Crystal  Symmetry  Case  Theory  Remark  Surface energy σ [J/m^2]
BeZn3SeTe3  Cm  (010) surface, 10.3 Å film  r2SCAN+D4  doubtful: it includes the strain energy of another functional's geometry  0.37
monoclinic lithium metatitanate  C2/c  (010) face, 12.8 Å thick  DFT-PBEsol  -  2.11
rhombohedral Ta$_2$W$_2$Mo  R$\bar{3}$m  (11$\bar{2}$0) face, 9.0 Å thick  DFT-HSE06  doubtful: it includes the strain energy of another functional's geometry  3.18
rhombohedral MgZr$_2$N  R3m  (11$\bar{2}$0) face, 9.8 Å thick  DFT-r2SCAN  -  1.67